Calculated properties

Within r²SCAN+rVV10, a vacuum-separated ZrO$_2$ (001) slab containing 6 cation planes and constructed from the non-centrosymmetric orthorhombic structure (space group Pca2_1) (polar axis c, 1×2 cell, with 2 × (OH⁻ added on the positive face and H⁺ added on the negative face), doped with 2 Al for Zr and 1 O vacancy per 53 Å² cell, dopants in the middle layers) (remark: not checked against measurements; the doped film is only metastable) is found to have a mean effective coordination number of Al of 4.4, a mean bond length of Al of 1.829 Å, a mean Bader charge of Al of 2.50 e, a shortest distance from Al to Al of 3.84 Å, a shortest distance from Al to O vacancy of 2.19 Å and a mean change in the bond vectors far from the dopants of 0.15 Å.